{"formula": "BaGeAs2O8", "sg": "C2/m, #12", "xc": "vdW-DF-cx", "calculated E_gap [eV]": 2.8}
{"formula": "Ag3TlBi2O6", "sg": "C2/m, #12", "xc": "r2SCAN+D4", "ΔE_f [eV per atom]": -0.7}